Calculated properties

- antipolar orthorhombic ZrO₂ (space group Pbca) with an anion-site C fraction of 3.12% and a compensating O-site vacancy fraction of 3.12%, unstrained Zr₃₂C₂O₆₀ supercell: r2SCAN+rVV10 ECN(Zr) 6.6, mean bond distance of Zr to its bonded neighbours 2.152 angstrom, ECN(O) 3.4, mean bond distance of O to its bonded neighbours 2.149 angstrom, ECN(C) 3.9, mean bond distance of C to its bonded neighbours 2.176 angstrom